1,2,4-triazole adsorbed on bare θ-TaN(0001), ending in Ta, intact molecule, surface coverage 1.12 nm^-2 by vdW-DF2 (remark: the surface is metastable, as it has a lower form) -> length of the shortest adsorbate-to-surface N-Ta bond 2.19 Å